According to r2SCAN ΔSCF on r2SCAN+rVV10 geometries, a C atom (bonded to 3 H and Pt; one of 3 alike) of intact adsorbed Pt(MeCp)Me3 on clean (100) surface of TiN (coverage 0.86 per nm²) (remark: not checked against measurements; partly dissociated, with a bond stretched by over 18%) has a core-level C 1s binding-energy shift (relative to C bonded to 3 H and Pt in gaseous Pt(MeCp)Me3, after adding the adsorbate-free surface's work function) of -2.57 eV, an initial-state part of the C 1s shift (relative to C bonded to 3 H and Pt in gaseous Pt(MeCp)Me3, after adding the adsorbate-free surface's work function) of -0.80 eV and a final-state (screening) part of the C 1s shift (relative to C bonded to 3 H and Pt in gaseous Pt(MeCp)Me3, after adding the adsorbate-free surface's work function) of -1.77 eV.
According to PBEsol ΔSCF on r2SCAN+rVV10 geometries, a C atom (bonded to 3 F and C) of intact adsorbed CF3COOH on adsorbate-free (111) surface of CoSi2 with Si/Co/Si as its top three atomic layers (coverage 0.91 per nm²) (remark: not checked against measurements; at best metastable, as a reacted form is lower) has a core-level C 1s binding-energy shift (relative to C bonded to 3 F and C in gaseous CF3COOH, after adding the adsorbate-free surface's work function) of -1.99 eV.
According to PBEsol ΔSCF on r2SCAN+rVV10 geometries, a C atom (in C2H6ClSi; bonded to 3 H and Si; one of 2 alike) of reacted SiMe2Cl2 (split into C2H6ClSi (on O) and Cl (with no bond to the surface)) on amorphous Al2O3 bearing 7.2 OH groups per square nanometer (coverage 0.90 per nm²) (remark: not checked against measurements; one small patch, and a learned potential made the glass; the surface is metastable, as it has a lower form; other products may be lower) has a core-level C 1s binding-energy shift (relative to C bonded to 3 H and Si in gaseous SiMe2Cl2) of -1.43 eV.
At the r2SCAN ΔSCF on r2SCAN+rVV10 geometries level, a C atom (bonded to 3 H and Al, and to Hf of the surface) of intact adsorbed AlMe2Cl on clean monoclinic HfO2(-111) slab (coverage 0.76 per nm²) (remark: not checked against measurements) shows a core-level C 1s binding-energy shift (relative to C bonded to 3 H and Al in gaseous AlMe2Cl) of -1.12 eV, an initial-state part of the C 1s shift (relative to C bonded to 3 H and Al in gaseous AlMe2Cl) of 0.19 eV and a final-state (screening) part of the C 1s shift (relative to C bonded to 3 H and Al in gaseous AlMe2Cl) of -1.31 eV.
At the r2SCAN ΔSCF on r2SCAN+rVV10 geometries level, a C atom (in C6H14NSi; bonded to 2 H and 2 C; one of 2 alike) of the adsorbed product of the step O-H* + SiMe3(NC4H8) → O-SiMe2(NC4H8)* + CH4 on amorphous SiO2 bearing 4.1 OH groups per square nanometer (coverage 0.69 per nm²) (remark: not checked against measurements; one small patch, and a learned potential made the glass; the surface is metastable, as it has a lower form; the product may have lower forms) shows a core-level C 1s binding-energy shift (relative to C bonded to 2 H and 2 C in gaseous SiMe3(NC4H8)) of -0.11 eV, an initial-state part of the C 1s shift (relative to C bonded to 2 H and 2 C in gaseous SiMe3(NC4H8)) of 0.58 eV and a final-state (screening) part of the C 1s shift (relative to C bonded to 2 H and 2 C in gaseous SiMe3(NC4H8)) of -0.69 eV.
According to HSE06 ΔSCF on r2SCAN+rVV10 geometries, a C atom (in C5H9N2, which has no bond to the surface; bonded to H and 2 N) of reacted 1,3-dimethylimidazol-2-ylidene (turned into C5H9N2 (with H from the slab, with no bond to the surface)) on Si0.5Ge0.5(100)-(2×1) with the dangling bond of every dimer atom saturated by one H (coverage 0.82 per nm²) (remark: not checked against measurements; one random arrangement of the alloy; other products may be lower; a charge-transfer final state, so the main line may lie higher) has a core-level C 1s binding-energy shift (relative to C bonded to 2 N in gaseous IMe) of 1.01 eV.
At the PBEsol ΔSCF on r2SCAN+rVV10 geometries level, a C atom (bonded to 3 H and C; C-C 1.48 Å) of intact adsorbed acetylacetone (enol) on pristine (0001) facet of β-phase Si3N4 (coverage 0.67 per nm²) (remark: not checked against measurements; the surface is metastable, as it has a lower form; at best metastable, as a reacted form is lower) shows a core-level C 1s binding-energy shift (relative to C bonded to 3 H and C in gaseous Hacac, 1.50 Å from its heavy neighbour) of 0.64 eV.
According to PBEsol ΔSCF on r2SCAN+rVV10 geometries, a C atom (bonded to H, 2 C and Mg; C-C 1.41 to 1.42 Å, C-Mg 2.48 Å; one of 5 alike) of intact adsorbed MgCp2 on Mo(110)-(2×1) with 0.5 ML of O in threefold hollow sites (coverage 0.89 per nm²) (remark: not checked against measurements; partly dissociated, with a bond stretched by over 18%) has a core-level C 1s binding-energy shift (relative to C bonded to H, 2 C and Mg in gaseous MgCp2, after adding the adsorbate-free surface's work function) of -1.12 eV.
According to RPBE ΔSCF on r2SCAN+rVV10 geometries, a C atom (bonded to O and S, and to Ir of the surface) of intact adsorbed COS on p(2×2)-O/Ir(111) (0.25 ML, fcc hollow) (coverage 0.98 per nm²) (remark: not checked against measurements; at best metastable, as a reacted form is lower) has a core-level C 1s binding-energy shift (relative to C bonded to O and S in gaseous COS, after adding the adsorbate-free surface's work function) of -4.05 eV.
According to PBEsol ΔSCF on r2SCAN+rVV10 geometries, a C atom (in C3H9Si; bonded to 3 H and Si, and to W of the surface; one of 2 alike) of reacted SiMe3Cl (split into C3H9Si (on W) and Cl (on W)) on bare W(110) (coverage 0.88 per nm²) (remark: not checked against measurements; other products may be lower) has a core-level C 1s binding-energy shift (relative to C bonded to 3 H and Si in gaseous SiMe3Cl, after adding the adsorbate-free surface's work function) of -1.32 eV.
According to PBEsol ΔSCF on r2SCAN+rVV10 geometries, a C atom (bonded to 3 H and Al; one of 2 alike) of intact adsorbed AlMe2(OiPr) on bare amorphous InGaZnO4 (coverage 0.86 per nm²) (remark: not checked against measurements; one small patch, and a learned potential made the glass) has a core-level C 1s binding-energy shift (relative to C bonded to 3 H and Al in gaseous AlMe2(OiPr)) of -0.88 eV.
According to PBEsol ΔSCF on r2SCAN+rVV10 geometries, a C atom (in C2H6N; bonded to 3 H and N; C-N 1.47 Å) of the adsorbed product of the step Hf(NMe2)4 → Hf(NMe2)3* + NMe2* on Ru(0001) with one hcp-bound O atom per four top-layer Ru atoms (2×2 periodicity) (coverage 0.99 per nm²) (remark: not checked against measurements; the product may have lower forms) has a core-level C 1s binding-energy shift (relative to C bonded to 3 H and N in gaseous Hf(NMe2)4, after adding the adsorbate-free surface's work function) of -0.45 eV.